{"compound": "gaseous TiI4", "system": "10 Pa in a N2 background of 100 Pa", "method": "unimolecular rate theory on ωB97M-V//PBE0-D3(BJ)", "remark": "this method missed its lab check on main-group rates; unsure, as CCSD(T) disagrees", "log10 of an upper bound on the total one-step unimolecular decomposition rate in s⁻¹ (100 °C)": -10.7, "log10 of an upper bound on the total one-step unimolecular decomposition rate in s⁻¹ (200 °C)": -5.8, "log10 of an upper bound on the total one-step unimolecular decomposition rate in s⁻¹ (300 °C)": -2.7, "log10 of an upper bound on the total one-step unimolecular decomposition rate in s⁻¹ (400 °C)": -0.6, "temperature at which an upper bound on the total one-step unimolecular decomposition rate reaches 0.01 s⁻¹ [°C]": 330}
{"compound": "H2 adsorbed on Ir(111) precovered with 16.5 Si per nm²", "system": "1.03 nm² cell", "method": "RPBE//rev-vdW-DF2", "remark": "the same calculation in rev-vdW-DF2 missed its lab check on clean surfaces; the surface itself rearranges; the layer has a lower arrangement that the search missed; the layer is metastable", "adsorption energy (negative if bound) [eV]": -0.06, "change in adsorption energy from the clean surface (positive if weaker) [eV]": -0.08}
{"compound": "OH-terminated m-HfO2(-111) (terminal OH: 2.3 nm⁻², bridging OH: 2.3 nm⁻²)", "system": "N atom (in C6H18N3Zr; bonded to 2 C and Zr, and to Hf of the surface; one of 2 alike) of the adsorbed product of the step O-H* + Zr(NMe2)4 → O-Zr(NMe2)3* + HNMe2, areal coverage of 0.76 per square nanometer", "method": "r2SCAN ΔSCF on r2SCAN+rVV10 geometries", "remark": "its lab check passed, but had no case like this; the product may have lower forms", "core-level N 1s binding energy (from the vacuum level of the adsorbate-free surface, calibrated to one measured line) [eV]": 403.03}
{"compound": "bare WC(0001), ending in W", "system": "MoOCl4 adsorbed, 0.88 nm² supercell", "method": "rev-vdW-DF2//r2SCAN+rVV10", "remark": "not checked against measurements", "molecular adsorption energy (negative if bound) [eV]": -3.64}
{"compound": "the gas-phase dissociative electron attachment e⁻ + SnF4(py) → SnF3(py)⁻ (as loosely held pieces) + F", "system": "py: pyridine", "method": "ωB97M-V//ωB97X-D3(BJ)", "remark": "not checked against measurements", "thermochemical threshold energy at 0 K [eV]": 1.19}
{"compound": "Ti3AlC(001)/m-HfO2(001)/Ti3AlC(001) stack with an interstitial O", "system": "d = 2.1 Å from the electrode's outermost plane, interface 2, 7.5×10¹³ cm^-2", "method": "r²SCAN", "remark": "one site in one model; includes a wider rearrangement of the stack; far spins add noise; not checked against measurements", "formation energy at the electrode's Fermi level (against O2 molecules) [eV]": -5.39}
{"compound": "gas-phase reaction InHBr2 → InBr2 + H", "method": "PBE0-D3(BJ)", "remark": "not checked against measurements", "bond dissociation enthalpy at 298 K [kJ/mol]": 261.6, "reaction entropy at 298 K and 1 bar [J/(mol K)]": 115}
{"compound": "ScAl7N8", "space_group": "Cm", "system": "Be on Sc's site, an ordered alloy, in the growth that favours it most, with chemical potentials relative to the elements of -1.33 eV for Be and -3.33 eV for Sc", "method": "r2SCAN with HSE06 band edges", "remark": "the host itself is unstable; the chemical potentials are unsure; not checked against measurements", "formation energy with Fermi level at valence band top (charge +1) [eV]": 1.24, "formation energy with Fermi level at valence band top (charge -1) [eV]": 2.43, "formation energy with Fermi level in mid gap [eV]": -0.25}